Calculated properties

Within transition-state theory on ωB97M-V//r²SCAN+rVV10, the reaction Ru(tmm)(CO)3 → Ru(tmm)(CO)2* + CO (Ru(tmm)(CO)3 = tricarbonyl(trimethylenemethane)ruthenium) at a full inhibitor layer of butyltrihydroxysilane (bound by Si(nBu)(OH)3 + H* → SiC4H11O2* + H2O; 2.8 per nm²), less one molecule per cell, on amorphous SiO2 with 4.1×10¹⁴ OH/cm² (1.45 nm² supercell, gas pressure 10 Pa) (remark: not checked against measurements; one patch of a glass that a learned potential made; the slab has a lower form; with estimated vibrations) is found to have a log10(r_net / s⁻¹) per site at 150 °C, competing reactions neglected of -12.3, a log10(r_net / s⁻¹) per site at 250 °C, competing reactions neglected of -10.3 and a log10(r_net / s⁻¹) per site at 350 °C, competing reactions neglected of -8.9.